Simulation summary

At the EAM (force field) level, the (11-20) surface of Ag6Cu (space group R-3m, #166) (t_film = 7.1 Å) shows a surface energy γ of 1.0 J m⁻².

At the MS-B86bl level, Zr3Rh2PdAlIn2 (space group Amm2, #38) shows an electronic DOS in a window of about ±0.4 eV centered on the Fermi energy of 0.490 states/eV per atom.

According to HSE06, the (110) surface of Ti2Nb3N5 (space group I4/mmm) (8.6 Å film) has an electronic DOS in a window of about ±0.2 eV centered on the Fermi energy of 0.292 states/eV per atom.

At the LDA level, a (001) film of La2Rh2Zn (about 12 Å thick (on the ordered crystal's own axes), with Pt for the outermost Rh) shows an electron work function of 4.0 eV.

According to LDA, the (001) surface of NiBiSe (space group P213, #198) (t_film = 12.3 Å) (remark: doubtful: it includes the strain energy of another functional's geometry) has a surface energy γ of 0.7 J m⁻².

According to r2SCAN, the point defect Br_{Te} in a sheet of TaWS3Te (sublattice concentration 1/6) has an electronic DOS in a window of about ±0.4 eV centered on the Fermi energy of 0.401 states/eV per atom.

At the r2SCAN+D3(BJ) level, the neutral point defect V_{Ga} (next to 1 As and 3 Sb) in ordered Ga0.8Al0.2As0.4Sb0.6 (space group Cm, #8) (30-site supercell, all Δμ = 0 relative to the elemental phases) (remark: doubtful: it includes the strain energy of another functional's geometry) shows a formation energy of 2.8 eV.

At the HSE06 level, the (10-11) surface of Pd2CuSn4 (space group R-3m, #166) (t_film = 7.4 Å) shows an electron work function of 4.3 eV.

At the HSE06 level, the (11-20) surface of La3BiS2 (space group P-3m1, #164) (t_film = 8.6 Å) shows a calculated band gap Eg of 0.0 eV.

At the SOGGA level, TiNb2Ga4 (space group I4/mmm, #139) shows an electronic DOS in a window of about ±0.4 eV centered on the Fermi energy of 0.422 states/eV per atom.

According to r2SCAN+rVV10, HfZrTi2N4 (space group P4mm) has an average volume per atom of 11 Å³ per atom.

At the PBEsol level, LaYSc2O6 (space group Pmn21, #31) shows a conduction-band effective mass of 1.77 m_0.